compound & symmetry & system & theory & remark & result \\
\hline
TaNbMoP3 & Amm2 & neutral Mo-on-Ta antisite, 30-atom cell & PBEsol & - & density of electronic states g(E) within roughly 0.4 eV on either side of the Fermi level 0.345 states/eV per atom \\
Pd5AuIn2 & I4/mmm & neutral Au vacancy, 32-atom cell & WC & - & density of electronic states g(E) within roughly 0.4 eV on either side of the Fermi level 0.579 states/eV per atom \\
SrMg₅Y₄ & P4/mmm & - & HSE12s & - & density of electronic states g(E) within roughly 0.4 eV on either side of the Fermi level 0.835 states/eV per atom \\
CrAg3Se4 & P-43m & Cd substituting for Ag, 16.7% Cd & r2SCAN & - & density of electronic states g(E) within roughly 0.4 eV on either side of the Fermi level 0.428 states/eV per atom; spin polarisation near the Fermi level 37.51 %; net spin magnetic moment per cell 3.248 μ_B; max. atomic spin moment ms 2.251 μ_B \\
La2ScIr4Sb3 & C222 & Cu substituting for Ir (site 1 of 3), 1 in 12 & PBEsol & - & density of electronic states g(E) within roughly 0.4 eV on either side of the Fermi level 0.597 states/eV per atom \\
Sc₃AsS₂ & P-3m1 & point defect Sb_As, 1 in 4 & PBEsol+SOC & - & density of electronic states g(E) within roughly 0.4 eV on either side of the Fermi level 0.428 states/eV per atom \\
Hf6RuGa2 & P-62m & Pb substituting for Ga, 1 in 6 & HSE06 & - & density of electronic states g(E) within roughly 0.4 eV on either side of the Fermi level 0.698 states/eV per atom \\
NbRh & P4/mmm & point defect Sc_Nb, 1 in 16 & PBEsol & - & density of electronic states g(E) within roughly 0.4 eV on either side of the Fermi level 0.851 states/eV per atom \\
ThHg₃ & P6₃/mmc & point defect In_Hg, 1 in 18 & PBEsol & - & density of electronic states g(E) within roughly 0.4 eV on either side of the Fermi level 0.585 states/eV per atom \\
Sn₂Ge₃C & P3m1 & - & r2SCAN & - & density of electronic states g(E) within roughly 0.4 eV on either side of the Fermi level 0.117 states/eV per atom \\
BaTiH₄ & R-3m & neutral point defect V_H (9-fold site), 42-atom cell & PBEsol & - & density of electronic states g(E) within roughly 0.4 eV on either side of the Fermi level 0.459 states/eV per atom \\
Sc₆Si₂Te₃Se & P-1 & neutral point defect V_Te (site 2 of 2), 36-atom cell & TM & - & density of electronic states g(E) within roughly 0.4 eV on either side of the Fermi level 0.440 states/eV per atom \\
AgGa₂Al₅ & C2/m & point defect Pt_Ag, 1 in 4 & HSE12s & - & density of electronic states g(E) within roughly 0.4 eV on either side of the Fermi level 0.305 states/eV per atom \\
Sc2IrCo & P4/mmm & neutral H interstitial, 32-atom cell & r2SCAN+rVV10 & - & density of electronic states g(E) within roughly 0.4 eV on either side of the Fermi level 0.336 states/eV per atom; spin polarisation near the Fermi level 14.88 %; net spin magnetic moment per cell 3.239 μ_B; max. atomic spin moment ms 1.234 μ_B \\
Mg₄Au₅Cu & P4/mmm & point defect Cd_Mg (8-fold site), 1 in 16 & rev-vdW-DF2 & - & density of electronic states g(E) within roughly 0.4 eV on either side of the Fermi level 0.265 states/eV per atom \\
MgCu₉In₂ & C2/m & - & WC & - & density of electronic states g(E) within roughly 0.4 eV on either side of the Fermi level 0.367 states/eV per atom \\
V₁₃Mo₃ & Amm2 & - & PBEsol & - & density of electronic states g(E) within roughly 0.4 eV on either side of the Fermi level 1.356 states/eV per atom \\
Mn6Al19Ga & Cm & - & PBEsol & - & density of electronic states g(E) within roughly 0.4 eV on either side of the Fermi level 0.521 states/eV per atom; spin polarisation near the Fermi level 8.46 %; max. atomic spin moment ms 0.866 μ_B \\
Zr₂Ni₂GeSb & Fdd2 & point defect Ta_Zr, 1 in 8 & r2SCAN+rVV10+SOC & - & density of electronic states g(E) within roughly 0.4 eV on either side of the Fermi level 0.446 states/eV per atom \\
AgInSe₂ & R-3m & - & PBEsol & - & density of electronic states g(E) within roughly 0.4 eV on either side of the Fermi level 0.356 states/eV per atom \\
HfSi₂ & C2/c & point defect Zn_Hf, 1 in 10 & r2SCAN & - & density of electronic states g(E) within roughly 0.4 eV on either side of the Fermi level 0.212 states/eV per atom \\
MnFeGa₁₂ & Amm2 & point defect Si_Ga (next to 1 Fe and 10 Ga), 1 in 24 & HSE06 & doubtful: the cells may differ in a second way, such as a distortion that only some of them made, so their differences needn't come from the stated change & density of electronic states g(E) within roughly 0.4 eV on either side of the Fermi level 0.233 states/eV per atom \\
Ca₃Ni₂Ga₃ & P2₁/m & point defect Hf_Ca (9-fold site), 1 in 12 & BEEF-vdW & - & density of electronic states g(E) within roughly 0.4 eV on either side of the Fermi level 0.657 states/eV per atom \\
La8SiGe5 & I-4 & neutral H interstitial, 28-atom cell & HSE06 & doubtful: the average over energy may be far from the value at the Fermi level itself, and can even change the other way & density of electronic states g(E) within roughly 0.4 eV on either side of the Fermi level 0.384 states/eV per atom \\